Computed values

transition-state theory on r²SCAN+rVV10 (no better than guessing on published processes) predicts that the initial uptake of MoCl5 after the inhibitor imidazole (100 Pa; a full layer wherever it stays) on bare Mo(110) versus amorphous Si3N4 with surface densities of 4.3 nm⁻² NH2 and 4.3 nm⁻² NH (precursor pressure of 10 Pa) (remark: this method missed its lab check on sticking probabilities; first steps on ideal surfaces, not a film's selectivity; one patch of a glass that a learned potential made; the slab has a lower form; this approach missed its lab check on selectivity; uptake on Mo(110) may be too high; uptake on Si3N4 is rough) has a log10 of the uptake rate on Mo(110) over that on Si3N4 (250 °C) of 0.0, a log10 of the uptake rate on Mo(110) over that on Si3N4 (400 °C) of 0.1 and a log10 of the uptake rate on Mo(110) over that on Si3N4 (550 °C) of 0.5.